Computed values

According to r2SCAN+rVV10, K$_{2}$MgNpSe$_{4}$ (P2/m) has a Np-site μ$_{spin}$ magnitude (incl. SOC) of 2.89 μB.
At the r2SCAN+rVV10 shifted to the HSE06 gap level, RbCu2(CN)3·H2O (P21/c) shows a refractive index extrapolated to infinite wavelength of 1.81, an ε$_{inf}$ of 3.26, a n at 589 nm of 1.86, a long-wavelength birefringence of 0.224, an optical birefringence at 589 nm of 0.243 and an Abbe's number of 19.
At the r2SCAN+U level, Mg$_{6}$ZnCoO$_{8}$ (P4/mmm) shows a ΔH$_{f}$ of -2.64 eV/atom.
At the r2SCAN level, Ba$_{2}$Ga$_{2}$Al$_{3}$ (C2/m) shows an ω$_{p}$ of 3.10 eV, an RMS Fermi velocity of 5.10 ×10⁵ m/s, a bulk resistivity × electron mean free path of 27.4 ×10⁻¹⁶ Ω m², a min. plasma freq. of 1.97 eV, a maximum Drude plasma frequency of 3.83 eV and a ρ × λ (best axis) of 18.9 ×10⁻¹⁶ Ω m².
According to r2SCAN, Ca6Ir2In (Immm) has an average volume of calcium atoms by Bader partitioning of 17.6 Å³, an average volume of iridium atoms by Bader partitioning of 46.5 Å³ and an average volume of indium atoms by Bader partitioning of 55.4 Å³.
At the r2SCAN level, Sr2CaPt9 (R-3m) shows an absorption cross section per particle volume (C$_{abs}$/V) for a small sphere immersed in water, 400 to 700 nm of 18 μm²/μm³ and an absorption cross section per particle volume (C$_{abs}$/V) for a small sphere immersed in water, 700 to 1350 nm of 4.0 μm²/μm³.
According to r2SCAN+rVV10, Cs(NH3)2Te (C2/c) has a density of states at the Fermi level of 0.013 per eV per atom.
According to r2SCAN+rVV10 shifted to the HSE06 gap, UTeO$_{5}$ (Pbcm) has an absorption threshold for vertical transitions at α = 1 μm⁻¹ of 4.14 eV, a calculated absorption onset energy minus bandgap of 0.19 eV, an absorption threshold for vertical transitions at α = 10 μm⁻¹ of 4.34 eV, a direct absorption coefficient at 589 nm of 0.00 per μm and a η$_{max}$ of an ideal 0.5 μm thick solar cell (direct transitions only) of 0.0 %.
At the r2SCAN level, Ag$_{2}$Pd(SO$_{4}$)$_{2}$ (P-1) shows a bulk modulus of 41 GPa.
According to r2SCAN, BaSr4 (C2/m) has a NN Sr–Sr separation of 4.15 Å and a first-neighbor distance r(Ba–Sr) of 4.24 Å.
At the r2SCAN level, SrCuAu$_{2}$ (R-3m) shows a ΔH$_{f}$ of -0.50 eV/atom.
According to r2SCAN, Ca$_{2}$InAl (Fm-3m) has an ε$_{1}$ at 633 nm of -8.3 and an imaginary permittivity ε″ at 633 nm of 15.